With HSE06 with spin–orbit coupling, we obtain for n-type conduction in monoclinic LiGaSi2O6 (C2/c) a Seebeck coefficient at 900 K (doping 1e+18 per cm³) of -534 μV/K, a Seebeck coefficient at 900 K (doping 1e+19 per cm³) of -337 μV/K and a Seebeck coefficient at 900 K (doping 1e+20 per cm³) of -156 μV/K.
Calculations on cubic Bi3Al5O12 (Ia-3d) (at a temperature of 300 K) with DFT-r2SCAN yield a frequency below which heat is carried in 100 nm grains (50%) of 79 cm-1 and a frequency below which heat is carried in 100 nm grains (90%) of 397 cm-1.
With r²SCAN and r²SCAN+rVV10, we obtain for CdZnSe2 (R3m) a static dielectric constant of 9.8.
Calculations on rhombohedral KCd4P3 (R-3m) with DFT-r2SCAN yield a strongest infrared line of 148 cm-1, a strongest infrared line's intensity of 2049 km/mol, a total infrared intensity of 3914 km/mol and a highest polar longitudinal frequency of 295 cm-1.
With DFT-r2SCAN, we obtain for KSb(PO4)2 (R-3) a mean on site force constant (K) of 20 N/m, a mean on site force constant (Sb) of 634 N/m, a mean on site force constant (P) of 1007 N/m and a mean on site force constant (O) of 358 N/m.
With r²SCAN+rVV10, we obtain for orthorhombic HgCd2S3 (Cmc2_1) an isochoric specific heat at 298 K of 0.267 J/(g K).
Calculations on hexagonal ZnMoN2 (P6_3/mmc) with DFT-r2SCAN yield an electron Frohlich coupling of 0.667, an electron polaron binding of 21 meV, an electron polaron mass of 0.60 m_e, a hole Frohlich coupling of 0.812, a hole polaron binding of 26 meV and a hole polaron mass of 0.92 m_e.
Calculations on CdI2-type VI2 with r²SCAN+U+rVV10 yield a volume of 32.6 Å³ per atom.
With HSE06 with spin–orbit coupling, we obtain for p-type transport in tetragonal Ag5(PO4)Te (P4/nmm) a highest power factor over relaxation time (300 K) of 23 ×10¹⁰ W/(m K² s), a highest power factor over relaxation time (600 K) of 59 ×10¹⁰ W/(m K² s) and a highest power factor over relaxation time (900 K) of 86 ×10¹⁰ W/(m K² s).
Calculations on BaGa2SiS6 (P1) with DFT-r2SCAN yield a strongest infrared line of 526 cm-1, a strongest infrared line's intensity of 543 km/mol, a total infrared intensity of 3591 km/mol and a highest polar longitudinal frequency of 556 cm-1.
Calculations on p-type transport in orthorhombic Ag2GeSiTe4 (Fmm2) with r²SCAN with spin–orbit coupling (remark: The undoped crystal's own electrons and holes change the coefficient by 10 μV/K or more up to 10¹⁸ per cm³ at 300 K, up to 10¹⁹ at 600 K and up to 10²⁰ at 900 K, and the second set's often at heavier doping and lower temperature too. Those values, of which some even have their sign reversed, hang on the gap, and on giving electrons and holes the same relaxation time. r2SCAN usually makes a gap too narrow. HSE06 gives these bands a gap of 0.41 eV) yield a Seebeck coefficient at 300 K (doping 1e+18 per cm³) of 146 μV/K, a Seebeck coefficient at 300 K (doping 1e+19 per cm³) of 218 μV/K, a Seebeck coefficient at 300 K (doping 1e+20 per cm³) of 96 μV/K and a Seebeck coefficient at 300 K (doping 1e+21 per cm³) of 46 μV/K.
Calculations on tetragonal Cu2AuInS4 (I-42m) with DFT-r2SCAN (remark: without LO-TO splitting) yield a highest zone-center phonon of 325 cm⁻¹.
With r²SCAN+U, we obtain for β-MnB4O7 (at a temperature of 300 K) a lattice thermal conductivity within one 100 nm grain (a) of 11 W/(m K), a lattice thermal conductivity within one 100 nm grain (b) of 11 W/(m K) and a lattice thermal conductivity within one 100 nm grain (c) of 13 W/(m K).
With r²SCAN+rVV10, we obtain for monoclinic GaSe (C2/m) (at a temperature of 300 K) a median speed (heat carriers along the worst direction) of 0.84 km/s and a median lifetime (heat carriers along the worst direction) of 58 ps.
Calculations on zinc-blende CdSe with r²SCAN and r²SCAN+rVV10 (remark: signs depend on the cell's orientation) yield an ions' part of the Pockels coefficient (r41) of -0.75 pm/V.
With DFT-r2SCAN, we obtain for cubic Y6Pt13Al4 (Im-3m) a vibrational free energy (50 K) of 27 meV/atom, a vibrational free energy (100 K) of 22 meV/atom, a vibrational free energy (200 K) of -1 meV/atom, a vibrational free energy (298 K) of -35 meV/atom, a vibrational free energy (600 K) of -182 meV/atom and a vibrational free energy (1000 K) of -436 meV/atom.